DFT results

* monoclinic P21/c ZrO2 co-doped with Sr (3.12%) and Ta (6.25%) on the cation sublattice, cell and ions relaxed to zero stress, single Zr29Ta2SrO64 SQS cell: HSE06 on r2SCAN+rVV10 geometries (remark: not checked against measurements) relative energy (polar Pca2_1 phase = 0) -55.4 meV per formula unit